DFT results

Within r2SCAN ΔSCF on r2SCAN+rVV10 geometries, a surface Ir atom (bonded to 9 Ir, and to Al of the adsorbate; level with the adsorbate-free surface's top heavy atom; one of 2 alike) beside the adsorbed product of the step AlCl3 → AlCl2* + Cl* on bare Ir(111) (coverage 0.98 per nm²) (remark: its lab check passed, but had no case like this; the product may have lower forms) is found to have a core-level Ir 4f7/2 binding energy (from the Fermi level, calibrated to one measured line) of 60.30 eV, a core-level Ir 4f7/2 binding-energy shift (relative to the substrate's own line) of -0.51 eV, an initial-state part of the Ir 4f7/2 shift (relative to the substrate's own line) of -0.61 eV and a final-state (screening) part of the Ir 4f7/2 shift (relative to the substrate's own line) of 0.10 eV.

The Zn_Si defect in β-trisilicon tetranitride (P6₃/m) (net spin 2 μB at charge 0 and 1 μB at charge -1) was studied in DD-r2SCAN, where its mass-weighted displacement ΔQ between the charge states (0/-1) equals 1.18 amu^½ Å and its largest displacement of an atom between the charge states (0/-1) equals 0.09 Å.